## an O vacancy near the interface of amorphous ZrO2 on amorphous Al2O3, 5.4 Å into the amorphous ZrO2 from interface 1
r2SCAN meta-GGA results
remark: one site in one model; the glass itself may hold the carrier; a lower structure may be missing; the same calculation in HSE06 missed its lab check
E(+2/0) − E_V, with E_V of amorphous ZrO2: 3.33 eV